Simulation summary

formula	space group	method	result
Cs2WCl2F4	C2/m	r²SCAN+U+rVV10	electron mass (along b) 8.5 m_e
KOsH2Cl8	P-1	r²SCAN+rVV10	electron mass (at 16° from [1−11]) 33 m_e; electron mass (at 20° from [110]) 42 m_e
PaMnPbO$_6$	C2	r2SCAN meta-GGA	electron mass (at 5° from the normal to the ab plane) 0.96 m_e; electron mass (along b) 2.0 m_e; electron mass (at 5° from a) 2.3 m_e
Tl3Al13S21	Cm	r2SCAN meta-GGA	electron mass (at 15° from [10−1]) 1.5 m_e; electron mass (along b) 1.8 m_e; electron mass (at 33° from the normal to the ab plane) 3.0 m_e
MgFe$_3$O$_{13}$P$_3$	P2$_1$/m	r²SCAN+U	electron mass (along b) 1.2 m_e
AlCoLa$_3$S$_7$	P6$_3$	r2SCAN meta-GGA	electron mass (along c) 17 m_e
C$_8$H$_7$N$_5$O$_2$	P-1	r²SCAN+rVV10	electron mass (at 21° from the normal to the bc plane) 6.1 m_e; electron mass (at 14° from c) 7.0 m_e; electron mass (at 23° from b) 15 m_e
RbHg2GaF8	P-1	r2SCAN meta-GGA	electron mass (at 11° from [01−1]) 0.50 m_e; electron mass (at 11° from the normal to the bc plane) 0.63 m_e; electron mass (at 15° from [011]) 0.70 m_e
IrLa$_6$Cl$_{11}$	C2/m	r²SCAN+rVV10	electron mass (at 12° from c) 3.1 m_e; electron mass (at 12° from the normal to the bc plane) 8.8 m_e; electron mass (along b) 18 m_e
LaUO2(CN2)	Cm	r2SCAN meta-GGA	electron mass (along a) 1.1 m_e; electron mass (along b) 1.6 m_e; electron mass (normal to the ab plane) 37 m_e
Y$_3$LaN$_4$	P2/c	r2SCAN meta-GGA	electron mass (along [101]) 0.19 m_e; electron mass (along b) 0.20 m_e; electron mass (along [10−1]) 0.58 m_e
Pu$_2$UNa$_2$Se$_6$	C2/m	r²SCAN+rVV10	electron mass (along b) 4.7 m_e; electron mass (at 5° from a) 7.1 m_e; electron mass (at 5° from the normal to the ab plane) 37 m_e